When ordered Mg₂.₅Zn₀.₅Ga₂ [P4/mmm] is calculated with HISS, the calculated band-gap energy is 0.00 eV.
We ran HSE06 on a (100)-cut slab of PdAuSn₆Sb₂ (around 12 Å in thickness, indices relative to the ordered structure's axes, outermost Sn exchanged for Bi) and found that its calculated band-gap energy is 0.00 eV.
We ran evGW0@r²SCAN on IrRh3P8 [P1] and found that its lowest photon energy hν with α ≥ 10 μm⁻¹ is 1.930 eV, its spectral reflectance at 589 nm is 43.68 %, its refractive index at 589 nm is 4.787, its imaginary refractive index (589 nm) is 0.713, its refractive index at 193 nm is 2.013 and its imaginary refractive index (193 nm) is 2.557.
We ran r²SCAN+rVV10 on Mn₃Ir₂Se₈ [C2/m] (remark: not the ground state) and found that its magnetic moment per atom is 0.85 Bohr magnetons per atom.
When neutral V_Ti (site 2 of 2) in ordered TiTa₀.₂₅Nb₀.₇₅C₂ [C2/m] (pure-element reservoirs, 48-atom supercell) is calculated with HSE06 (remark: doubtful: it includes the strain energy of another functional's geometry), the formation energy E_f is 6.98 eV.
We ran r2SCAN on neutral Ta_Mo (next to 1 Mo and 7 Ta) in Ta₄Mo₃ [R-3m] (28-atom supercell, Mo-rich conditions) and found that its formation energy E_f is 0.80 eV.
When a (110)-oriented surface of TiAgZnIn [P4mm] (slab thickness = 6.3 Å) is calculated with r²SCAN+SOC, the work function is 4.21 eV.
We ran optB86b-vdW on MgTeMoO6 [P21212] and found that its calculated band-gap energy is 3.04 eV.